Sc2FeSi2 (space group No. 71); r²SCAN; formation energy per atom: -0.67 eV/atom
DyPdGe (space group No. 59); r²SCAN; formation energy per atom: -1.07 eV/atom